Computed values

Formula	System	Theory	Remark	Pt 4f7/2 binding energy (referenced to the Fermi level, calibrated to one measured line) [eV]	Pt 4f7/2 relative binding energy (substrate line set to zero) [eV]
bare Pt(111)	surface Pt atom (bonded to 9 Pt, and to Mo of the adsorbate; level with the adsorbate-free surface's top heavy atom; one of 2 alike) beside the adsorbed product of the step MoO2Cl* → MoO2* + Cl* (earlier: MoO2Cl2 dissociates at its bond to Cl), coverage 0.94 per nm²	PBEsol ΔSCF on r2SCAN+rVV10 geometries	its lab check passed, but had no case like this; the program warned about the relaxation's electronic state; the product may have lower forms	70.67	-0.39